[r2SCAN+rVV10] CuAg2AsSe4 (I-4): formation energy = -0.1 eV/atom
[r2SCAN+U] CrMnLaSr3O8 (Amm2): formation energy = -3.0 eV/atom
[r²SCAN] VCu3O6 (Cmc21): formation energy = -1.3 eV/atom
[r2SCAN+rVV10] CdBaSbF (P4/nmm): formation energy = -2.0 eV/atom